According to GGA-PBEsol, Rh2LaB2N (I4/mmm) has a formation energy of -1.02 eV/atom.